Simulation summary

Crystal & Symmetry & Case & Method & Remark & N(E) within ~0.4 eV of E$_{F}$ [states/eV per atom] \\
\hline
fcc copper & - & Be$_\text{Cu}$ center, 3.7% Be doping & PBEsol+D3(BJ) & doubtful & 0.252 \\
tetragonal HfZr$_{12}$Al$_{3}$ & P4/mmm, tetragonal & - & rMS-RPBEl & - & 1.048 \\
Sc5Pd2Au & I4/mcm & Zr substituting for Sc (12-fold site), 1 in 20 & PBEsol & - & 1.160 \\
trigonal Nb$_{4}$WC$_{2}$N$_{3}$ & P3m1, trigonal & Si$_\text{C}$ center (site 2 of 2), 25% Si doping & TASK & - & 0.296 \\
hexagonal Sc$_{3}$Si$_{5}$ & P$\bar{6}$2m, hexagonal & - & MS2 & - & 0.336 \\
Sc4PtAu2Zn & R-3m & Cu substituting for Pt, 1 in 4 & HSE06 & - & 0.490 \\
monoclinic In$_{6}$GaTe$_{4}$Se$_{3}$ & Cm, monoclinic & Se$_\text{Te}^{0}$ center (site 2 of 4), 42 atoms/cell & BLYP & - & 0.401 \\
tetragonal Sr$_{2}$MgIr$_{4}$Ge$_{3}$ & P$\bar{4}$m2, tetragonal & - & optB88-vdW & - & 0.377 \\